Simulation summary

compound; system; method; remark; result
bare cubic TaN(100), distorted; C atom (bonded to O and 2 C) of intact adsorbed acetylacetone (enol), coverage 0.65 per nm²; RPBE ΔSCF on r2SCAN+rVV10 geometries; "not checked against measurements; the thin slab distorts; the surface is metastable, as it has a lower form; the slab is probably too thin, so it may be 0.4 eV off; at best metastable, as a reacted form is lower"; core-level C 1s binding-energy shift (relative to C bonded to O and 2 C in gaseous Hacac, 1.25, 1.43 and 1.50 Å from its heavy neighbours, after adding the adsorbate-free surface's work function) -3.28 eV
the reaction Al(Me-amd)(CH3)2* → Al(Me-amd)(CH3)* + CH3* on Cu(111); Me-amd: N,N'-dimethylacetamidinate; harmonic transition-state theory on RPBE//rev-vdW-DF2; -; "log10 of the backward rate constant in s⁻¹ (300 °C, per site at unit coverages) 4.6; log10 of the reaction probability per collision from the gas (300 °C) -19.6"
amorphous Al2O3 with 7.2 OH per nm²; "reaction [C2H5O]* + Mo(cht)(CO)3 → [C2H5O]Mo(cht)(CO)2* + CO (Mo(cht)(CO)3 = tricarbonyl(cycloheptatriene)molybdenum) at a full inhibitor layer of ethanol (bound by EtOH + OH* → C2H5O* + H2O; 5.4 per nm²), 1.11 nm² cell"; r2SCAN+rVV10; "not checked against measurements; one patch of a glass that a learned potential made; the separated products may be too high; the slab has a lower form"; reaction energy (from the separated reactants to the separated products) 1.42 eV
bare Mo(110) versus amorphous SiO2 with 4.1 Si-CH3 per nm²; "initial uptake of MoCl5 after the inhibitor aniline (100 Pa; a layer with a one-molecule gap in each cell wherever it stays), precursor at 10 Pa"; transition-state theory on r2SCAN+rVV10 (no better than guessing on published processes); "this method missed its lab check on sticking probabilities; first steps on ideal surfaces, not a film's selectivity; one patch of a glass that a learned potential made; the limits are for a further step that takes 1 s or no time; the slab may have a lower form; this approach missed its lab check on selectivity; uptake on Mo(110) may be too high; uptake on methylated SiO2 is rough"; "lower limit of log10 of the uptake rate on Mo(110) over that on methylated SiO2 (250 °C) 18.3; lower limit of log10 of the uptake rate on Mo(110) over that on methylated SiO2 (400 °C) 15.4; lower limit of log10 of the uptake rate on Mo(110) over that on methylated SiO2 (550 °C) 13.5; upper limit of log10 of the uptake rate on Mo(110) over that on methylated SiO2 (250 °C) 21.9; upper limit of log10 of the uptake rate on Mo(110) over that on methylated SiO2 (400 °C) 18.2; upper limit of log10 of the uptake rate on Mo(110) over that on methylated SiO2 (550 °C) 15.8"